DFT results

Compound; Space group; System; Theory; Remark; Result
amorphous HfO2 on an amorphous In2O3 substrate; -; "Hf atom (bonded to 6 O at 1.94 to 2.49 Å; 3.0 Å from the defect's centre; 0.6 Å into the amorphous HfO2 from the interface) at an O vacancy with added 2 H (charge +4; 2.1 Å into the amorphous In2O3 from the interface) in a stack"; DFT-HSE06; "one small model of the interface; the passivant doesn't stay bonded at the defect"; intrinsic-atomic-orbital (IAO) charge of Hf (ground state) 1.61 e
clean Mo(110) single-crystal surface; -; ordered monolayer of the phosphonic acid C11H25O4P (R-PO(OH)2 → RPO3H* + ½ H2, R = 11-hydroxyundecyl), 3.58 molecules per nm², 1 per cell; r2SCAN+rVV10 on rev-vdW-DF2 geometries; not checked against measurements; "reaction energy per molecule (from the uncoated surface and the gas, negative if favourable) -3.73 eV; work function of the uncoated surface 4.76 eV"
amorphous InGaZnO_x (In/Ga/Zn molar ratio 2/2/1); -; O atom (bonded to 1 In, 2 Ga and 1 Zn at 1.92 to 2.19 Å), defect-free, quenched sample 3; DFT-r2SCAN; "such values missed their lab check; a learned potential made the glass"; "quadrupole coupling C_Q of ¹⁷O 2.22 MHz; field-gradient asymmetry η 0.68"
a-Al2O3 with an areal fluorine density of 7.2×10¹⁴ cm⁻²; -; reaction Al* + 3 F* + Sn(acac)2(g) → Al vacancy + AlF2(acac)(g) + SnF(acac)(g) at a top Al atom (originally bonded to 2 O and 2 F), 1.11 nm² cell; RPBE//r2SCAN+rVV10; "r2SCAN+rVV10 missed its lab check on which materials etch; one patch of a glass that a learned potential made; the surface is metastable, as it has a lower form"; overall reaction energy per atom removed 0.30 eV
beta-silicon nitride; No. 176; chromium substitutional on silicon (CrSi), charge +1, spin 1/2, about Cs symmetry, nucleus: N with 2 Si at 1.76 to 1.77 Å and 1 Cr at 1.77 Å, 1.77 Å from the atom with the most spin, mean of 3 alike; r2SCAN on HSE06 geometries; -; "quadrupole coupling eQVzz/h of ¹⁴N -0.55 MHz; net spin on the atom (in its Voronoi cell) -0.051 electrons"
gaseous HO2; -; name: hydroperoxyl radical; ωB97M-V//ωB97X-D3(BJ); -; "change in the cation's energy on relaxing from the neutral's geometry -0.27 eV; change in the anion's energy on relaxing from the neutral's geometry -0.47 eV"
the gas-phase ion-pair formation e⁻ + WHCl → WCl⁺ + H⁻ + e⁻; -; -; r2SCAN-D4//ωB97X-D3(BJ); not checked against measurements; thermochemical threshold energy at 0 K 10.26 eV
wurtzite AlN with Ti on 2.08% of the cation sites and C on 2.08% of the anion sites; -; stress-free, one quasi-random Al47TiCN47 cell; DFT-r2SCAN; the same calculation in HSE06 missed its lab check; theoretical band gap (counting any defect levels) 3.94 eV